Computed values

Task: estimate the r²SCAN ΔSCF on r²SCAN+rVV10 geometries result for a Mo atom (bonded to 6 C, and to 2 Cu of the surface) of intact adsorbed Mo(CO)6 on clean Cu2O(111) slab (coverage 0.81 × 10¹⁴ cm⁻²) (remark: not checked against measurements; another termination may be more stable; the surface is metastable, as it has a lower form; partly dissociated, with a bond stretched by over 18%; includes a rearrangement of the slab; a bond of the surface opens; less sure, as electrons probably drifted into a level that the hole pulls down; less sure for a transition metal in a compound).
Answer: Mo 3d5/2 binding energy shift referenced to Mo bonded to 6 C in gaseous molybdenum hexacarbonyl -1.01 eV and final-state (screening) part of the Mo 3d5/2 shift (relative to Mo bonded to 6 C in gaseous hexacarbonylmolybdenum) -1.74 eV